DFT results

Crystal & Case & Theory & Remark & Result \\
\hline
Ru(10$\bar{1}$5): cyclo[C(C)CCHCHCHCH]* → cyclo[C(C)CCCHCHCH]* + H* & - & rev-vdW-DF2 & this method missed its lab check & activation barrier from the adsorbed reactant 1.16 eV \\
bare (100) face of TiN & reaction [C5H4N]* + Ru(EtCp)2 → EtCp* + [C5H4N]Ru(EtCp)* (Ru(EtCp)2 = bis(ethylcyclopentadienyl)ruthenium) at a full inhibitor layer of pyridine (bound by pyridine → C5H4N* + ½ H2; 4.5 per nm²), less one molecule per cell,, slab cell with a surface area of 1.78 nm² & rev-vdW-DF2//r²SCAN+rVV10 & not checked against measurements; a structure isn't fully relaxed; from a constrained structure, not a true saddle; its electronic state is in doubt & activation barrier (from the adsorbed state) 6.17 eV \\